CrNbTe5 in P21/m was studied in r²SCAN+rVV10, where its nearest neighbours (Cr–Te) equals 2.71 Å, its nearest neighbours (Te–Te) equals 2.76 Å and its nearest neighbours (Nb–Te) equals 2.86 Å.